r2SCAN predicts that ordered InTe₀.₅S₀.₅(110) (No. 31) (film 6.3 angstroms in thickness) has an E_surf of 0.14 J m-2.
MACE-MPA-0 (machine-learned potential) gives intermetallic ScPd₄Au₅(001) (No. 2) (film 12.1 angstroms in thickness) an E_surf of 1.12 J m-2.
MACE-MPA-0 (machine-learned potential) predicts that the (001) surface of La₄Ag₂O (lanthanum silver oxide) (No. 139) (film 15.1 angstroms in thickness) has an E_surf of 0.53 J m-2.
PBEsol predicts that intermetallic TiTa₂Ru₄Al(112̄0) (No. 166) (film 4.3 angstroms in thickness) has an E_surf of 2.60 J m-2.
r2SCAN gives the (10-10) surface of Y3RhIn2Al3 (P-62m) (18.5 Å film) an E_surf of 1.23 J m-2.
HSE06 predicts that the (100) surface of ZrNiCuSi2 (I-4m2) (7.4 Å film) (remark: doubtful: it includes the strain energy of another functional's geometry) has an E_surf of 2.32 J m-2.
PET-OMAD-S (machine-learned potential) gives the (112̄0) surface of MgPbSnSe₃ (magnesium lead tin selenide) (No. 156) (film 10.3 angstroms in thickness) an E_surf of 0.48 J m-2.
MACE-MPA-0 (machine-learned potential) gives the (112̄0) surface of Cr₂ZnC (chromium zinc carbide) (No. 166) (film 8.4 angstroms in thickness) an E_surf of 2.32 J m-2.
MS1 gives the (001) surface of Pd₈GaGe₂ (palladium gallium germanide) (No. 71) (film 11.6 angstroms in thickness) (remark: doubtful: it includes the strain energy of another functional's geometry) an E_surf of 1.48 J m-2.
HISS gives intermetallic Co₅Cu(112̄0) (No. 187) (film 4.9 angstroms in thickness) (remark: doubtful: it includes the strain energy of another functional's geometry) an E_surf of 1.21 J m-2.
PET-OMat-S (machine-learned potential) predicts that intermetallic Co₃PdNi₂(101) (No. 123) (film 4.9 angstroms in thickness) has an E_surf of 2.06 J m-2.
MACE-MPA-0 (machine-learned potential) predicts that CsCl-type CdDy(110) (film 5.3 angstroms in thickness) has an E_surf of 0.84 J m-2.
HSEsol gives the (111) surface of YbTl3 (Pm-3m) (10.9 Å film) (remark: doubtful: it includes the strain energy of another functional's geometry) an E_surf of 0.56 J m-2.
MACE-MPA-0 (machine-learned potential) predicts that the (010) surface of YWO4 (Cmmm) (6.9 Å film) has an E_surf of 0.61 J m-2.
PBEsol predicts that the (010) surface of Pt₂B (platinum boride) (No. 58) (film 13.9 angstroms in thickness) has an E_surf of 2.26 J m-2.
r2SCAN+rVV10 gives Ga₂NP(010) (No. 8) (film 8.8 angstroms in thickness) an E_surf of 0.84 J m-2.
r2SCAN gives intermetallic Ta₈V(110) (No. 139) (film 13.8 angstroms in thickness) an E_surf of 2.52 J m-2.
r2SCAN gives the (100) surface of HfTi2O (Cmmm) (9.2 Å film) an E_surf of 2.01 J m-2.
HSE06 predicts that the (100) surface of V3W2Mo3 (Immm) (7.7 Å film) (remark: doubtful: it includes the strain energy of another functional's geometry) has an E_surf of 3.70 J m-2.
PET-OMat-S (machine-learned potential) predicts that the (010) surface of CrAs₂ (chromium arsenide) (No. 36) (film 5.7 angstroms in thickness) has an E_surf of 0.57 J m-2.
r2SCAN+rVV10 predicts that intermetallic MoPd₂(110) (No. 63) (film 8.3 angstroms in thickness) (remark: doubtful: it includes the strain energy of another functional's geometry) has an E_surf of 3.13 J m-2.
LDA gives intermetallic YRhAu₂(100) (No. 119) (film 8.3 angstroms in thickness) (remark: doubtful: it includes the strain energy of another functional's geometry) an E_surf of 1.83 J m-2.
PET-OMat-S (machine-learned potential) predicts that intermetallic HfPtNiZn(100) (No. 119) (film 4.0 angstroms in thickness) has an E_surf of 1.65 J m-2.
r2SCAN+rVV10+SOC gives the (10-10) surface of MgYAl4 (P-3m1) (4.8 Å film) (remark: doubtful: it includes the strain energy of another functional's geometry) an E_surf of 1.16 J m-2.